According to ωB97M-V/SMD//B3LYP-D4, the intermediate in the aqueous cleavage of the Si-H bond of Si(OSiH3)3-H (a cluster model of silicon's native oxide) by water (3 further explicit waters, in pure water, associative path; at this point: adduct) has a Si-H Wiberg bond order (bond to the leaving group) of 0.79, an intrinsic atomic orbital charge on the central Si of 1.62 e and an intrinsic atomic orbital charge on the leaving H of -0.25 e.
According to optB88-vdW//rev-vdW-DF2, IrHCl₂* → IrCl₂* + H* on Ir(111) (remark: this method puts whole depositions too far uphill; a bond is so stretched that an adsorbate may be little more than its pieces) has a reaction energy (each species adsorbed separately) of 0.10 eV.
According to ωB97X-D3(BJ), the transition state of the gas-phase protolysis CoCp2 + HCOOH → Co(HCOO)Cp + CpH (quartet path) has a Co-C distance (breaking bond) of 2.34 Å, a Co-C Mayer bond order (breaking bond) of 0.75, a H-O distance (breaking bond) of 1.30 Å, a H-O Mayer bond order (breaking bond) of 0.39, a Co-O distance (forming bond) of 2.00 Å and a Co-O Mayer bond order (forming bond) of 0.42.
At the rev-vdW-DF2 on r²SCAN+rVV10 geometries level, one Ag atom on free-standing monolayer 1H-MoSe2 with a vacancy of one Mo and three of its Se neighbours (cut from the upper face) (remark: the same calculation in r2SCAN+rVV10 missed its lab check) shows a binding energy (at its deepest site, against the free atom, positive if bound) of 2.35 eV, an energy relative to the free atom (at the transition state for passing through) of -2.12 eV, an energy relative to an adatom on the pristine sheet (at its deepest site) of -1.66 eV and an energy relative to an adatom on the pristine sheet (at the transition state for passing through) of -1.42 eV.